Experimentally, bulk YTaO4 (phase not stated) has an optical gap of 5.0 eV (luminescence excitation spectrum). Calculations on the (1 0 0) surface plane of monoclinic YTaO4 (space group P2_1) (15.3 Å film) with LDA yield a calculated band gap of 2.8 eV.

Calculations on the (1 1 0) surface plane of zinc-blende AlSb (8.7 Å film) with r²SCAN+rVV10 (remark: doubtful: it includes the strain energy of another functional's geometry) yield a surface energy of 0.8 J/m².

With PBEsol, we obtain for tetragonal CoNiSi4 (space group P4/mmm) a density of states within about 0.4 eV of the Fermi level of 0.202 states/eV per atom.

Calculations on a neutral indium monovacancy in wurtzite InN (36-atom cell) with r2SCAN yield a mean outward shift of the defect site's first shell of neighbours of 0.227 Å and a largest shift of a host atom of 0.265 Å.